Calculated properties

Calculations on W at the Σ9 symmetric tilt boundary with GB plane (221) and tilt axis [1-10] in bcc Mo (one solute atom per 0.89 nm²) with r²SCAN (remark: this method missed its lab check) yield a minimum segregation energy over all sites, relative to a substitutional site in bulk Mo (negative if bound) of 0.00 eV.